crystal & symmetry & theory & result \\
\hline
FrCuS & Cmcm & r2SCAN+rVV10 & effective mass of electrons 0.39 m0 \\
rhombohedral CoPdPt$_2$ & R$\bar{3}$m, rhombohedral & DFT (r2SCAN) & magnitude of C$_Q$(Pd) 30.8 MHz; highest Pd NQR frequency 9.23 MHz \\
In2CrF6 & C2/m & r2SCAN+U+rVV10 & magnetic moment 0.00 μB/atom \\
Ba3Pd4Ga4 & I-43m & DFT (r2SCAN) & shear modulus G 23.2 GPa; tensile modulus 62.3 GPa; ν 0.34; mass per unit volume 7.14 g/cm^3; K 66.9 GPa; A^U 0.00 \\